Computed values

Task: estimate the transition-state theory on r2SCAN+rVV10 result for the reaction [C2H3O2]* + TiCl4 → Cl* + [C2H3O2]TiCl3* at a full inhibitor layer of acetic acid (bound by AcOH → C2H3O2* + ½ H2; 7.6 per nm²) on bare Ru(0001) (1.57 nm² cell, gas at 10 Pa) (remark: not checked against measurements; a chelated product may be lower; a product has no bond to the surface, and might desorb; the adsorbed precursor is ionized, so this holds only at about one per cell; with estimated vibrations).
Answer: log10 of the net rate per site in s⁻¹ at 150 °C, ignoring competing reactions -15.1, log10 of the net rate per site in s⁻¹ at 250 °C, ignoring competing reactions -12.3 and log10 of the net rate per site in s⁻¹ at 350 °C, ignoring competing reactions -10.4

Q: What does transition-state theory on ωB97M-V//r2SCAN+rVV10 give for the reaction O-H* + HfCpCl3 → O-Hf(C5H5)Cl2* + HCl (HfCpCl3 = trichloro(cyclopentadienyl)hafnium) on amorphous Al2O3 surface bearing 7.2 OH groups per nm² (10 Pa gas pressure, 1.11 nm² cell) (remark: r2SCAN+rVV10 missed its lab check on sticking probabilities; a higher saddle may lie on the way; a lower path may exist; includes a surface proton's move; one patch of a glass that a learned potential made; other bonds change too; the slab has a lower form; with estimated vibrations)?
A: The log10 of the net rate per site in s⁻¹ at 150 °C, ignoring competing reactions is 1.2, the log10 of the net rate per site in s⁻¹ at 250 °C, ignoring competing reactions is 3.4, the log10 of the net rate per site in s⁻¹ at 350 °C, ignoring competing reactions is 4.0 and the log10 of the net rate per site in s⁻¹ at 450 °C, ignoring competing reactions is 3.9.

Task: estimate the transition-state theory on HSE06-D3(BJ)//r2SCAN+rVV10 result for the reaction MoF6 → MoF5* + F* at a full inhibitor layer of butylphosphonic acid (bound by BuPO3H2 + OH* → PC4H10O3* + H2O; 3.4 per nm²), less one molecule per cell, on amorphous SiO2 with 4.1 OH per nm² (1.45 nm² cell, gas at 10 Pa) (remark: not checked against measurements; an unconfirmed saddle; one patch of a glass that a learned potential made; the product can fall back, so it assumes a further step that takes 1 s; the slab has a lower form; with estimated vibrations).
Answer: log10 of the net rate per site in s⁻¹ at 250 °C, ignoring competing reactions -13.7, log10 of the net rate per site in s⁻¹ at 400 °C, ignoring competing reactions -13.8 and log10 of the net rate per site in s⁻¹ at 550 °C, ignoring competing reactions -13.9

Task: estimate the transition-state theory on optB88-vdW//r2SCAN+rVV10 result for the reaction SiPh(OMe)3 → C9H13O3Si* + H* (by C-H scission; SiPh(OMe)3 = trimethoxy(phenyl)silane) on clean Mo(110) (10 Pa gas pressure, 1.12 nm² cell) (remark: r2SCAN+rVV10 missed its lab check on sticking probabilities; crowded by its periodic images; with estimated vibrations).
Answer: log10 of the net rate per site in s⁻¹ at 150 °C, ignoring competing reactions 2.6, log10 of the net rate per site in s⁻¹ at 250 °C, ignoring competing reactions 4.0, log10 of the net rate per site in s⁻¹ at 350 °C, ignoring competing reactions 4.2 and log10 of the net rate per site in s⁻¹ at 450 °C, ignoring competing reactions 4.1

Q: What does transition-state theory on ωB97M-V//r2SCAN+rVV10 give for the reaction RuCpEt(CO)2 → Ru(C5H5)Et(CO)* + CO (RuCpEt(CO)2 = dicarbonyl(cyclopentadienyl)(ethyl)ruthenium) at a full inhibitor layer of acetic acid (bound by AcOH + NH2* → C2H3O2* + NH3; 4.3 per nm²), less one molecule per cell, on amorphous Si3N4 with 4.3 NH2 and 4.3 NH per 100 Å² of surface (10 Pa gas pressure, 1.16 nm² cell) (remark: not checked against measurements; an unconfirmed saddle; its edge-sharing tetrahedra may be unusually reactive; one patch of a glass that a learned potential made; the separated products may be too high; the slab has a lower form; with estimated vibrations)?
A: The log10 of the net rate per site in s⁻¹ at 150 °C, ignoring competing reactions is -14.7, the log10 of the net rate per site in s⁻¹ at 250 °C, ignoring competing reactions is -12.0 and the log10 of the net rate per site in s⁻¹ at 350 °C, ignoring competing reactions is -10.2.

Q: What does transition-state theory on r2SCAN+rVV10 give for the reaction OH* + SiMe3(NHSiMe3) → hmds* + H2O (SiMe3(NHSiMe3) = hexamethyldisilazane) on amorphous HfO2 with 6.7 OH per nm² (1.19 nm² cell, gas at 10 Pa) (remark: this method missed its lab check on sticking probabilities; one patch of a glass that a learned potential made; with estimated vibrations)?
A: The log10 of the net rate per site in s⁻¹ at 150 °C, ignoring competing reactions is -10.3, the log10 of the net rate per site in s⁻¹ at 250 °C, ignoring competing reactions is -8.6, the log10 of the net rate per site in s⁻¹ at 350 °C, ignoring competing reactions is -7.5 and the log10 of the net rate per site in s⁻¹ at 450 °C, ignoring competing reactions is -6.7.

Task: estimate the transition-state theory on optB88-vdW//r2SCAN+rVV10 result for the reaction Zr(NMe2)4 → Zr(NMe2)3* + NMe2* (Zr(NMe2)4 = tetrakis(dimethylamido)zirconium) at a full inhibitor layer of acetylacetone (enol) (bound by Hacac → C5H7O2* + ½ H2; 2.7 per nm²) on clean W(110) (10 Pa gas pressure, 1.48 nm² cell) (remark: not checked against measurements; from a constrained structure, not a true saddle; the inhibitors move aside, over an unknown barrier; the product can fall back, so it assumes a further step that takes 1 s; with estimated vibrations).
Answer: log10 of the net rate per site in s⁻¹ at 150 °C, ignoring competing reactions -33.9, log10 of the net rate per site in s⁻¹ at 250 °C, ignoring competing reactions -31.3 and log10 of the net rate per site in s⁻¹ at 350 °C, ignoring competing reactions -29.6

Q: What does transition-state theory on optB88-vdW//r2SCAN+rVV10 give for the reaction Ru(chd)(CO)3 → C9H7O3Ru* + H* (by C-H scission, on the surface's metal atoms; Ru(chd)(CO)3 = tricarbonyl(1,3-cyclohexadiene)ruthenium) at a full inhibitor layer of butylphosphonic acid (bound by BuPO3H2 → PC4H10O3* + ½ H2; 5.6 per nm²) on clean TiN(100) (10 Pa gas pressure, 1.78 nm² cell) (remark: not checked against measurements; a surface atom is drawn up, over an unknown barrier; from a constrained structure, not a true saddle; its electronic state is in doubt; the final products' energy is unknown; with estimated vibrations)?
A: The log10 of the net rate per site in s⁻¹ at 150 °C, ignoring competing reactions is -110.6, the log10 of the net rate per site in s⁻¹ at 250 °C, ignoring competing reactions is -89.8 and the log10 of the net rate per site in s⁻¹ at 350 °C, ignoring competing reactions is -75.7.

Q: What does transition-state theory on r2SCAN+rVV10 give for the reaction [C2H5O]* + Ru(tmm)(CO)3 → [C2H5O]Ru(tmm)(CO)2* + CO (Ru(tmm)(CO)3 = tricarbonyl(trimethylenemethane)ruthenium) at a full inhibitor layer of ethanol (bound by EtOH + OH* → C2H5O* + H2O; 4.1 per nm²) on amorphous TiO2 surface bearing 4.1 OH groups per nm² (10 Pa gas pressure, 1.46 nm² cell) (remark: not checked against measurements; an unconfirmed saddle; one patch of a glass that a learned potential made; the separated products may be too high; with estimated vibrations)?
A: The log10 of the net rate per site in s⁻¹ at 150 °C, ignoring competing reactions is -13.7, the log10 of the net rate per site in s⁻¹ at 250 °C, ignoring competing reactions is -11.2 and the log10 of the net rate per site in s⁻¹ at 350 °C, ignoring competing reactions is -9.6.